Computed values

* CdHgSTe (space group Pm): DFT-HSE06 formation energy -0.42 eV/atom
* Al2SiS (space group I-42d, No. 122): DFT-r2SCAN formation energy -0.45 eV/atom
* Li3TaO4 (space group C2/m): DFT (LDA) formation energy -2.73 eV/atom
* TiZr3SeTe7 (space group Pm): rVV10 formation energy -0.84 eV/atom